| Crystal | Theory | Remark | log10 of the forward rate constant in s⁻¹ at 200 °C, per site at unit coverages | log10 of the forward rate constant in s⁻¹ at 300 °C, per site at unit coverages | log10 of the forward rate constant in s⁻¹ at 400 °C, per site at unit coverages | log10 of the reverse rate coefficient in s⁻¹ per surface site at 300 °C, for unit coverages of the reacting species |
|---|---|---|---|---|---|---|
| the reaction Pt(CH2CHCH2)* + H* → Pt* + CH3CHCH2* on Pt(111) | harmonic transition-state theory on r2SCAN+rVV10//rev-vdW-DF2 | the same calculation in rev-vdW-DF2 missed its lab check on barriers; the saddle is only one stage's, and another may be higher; DFT didn't follow the whole path | 1.7 | 3.6 | 4.9 | 9.4 |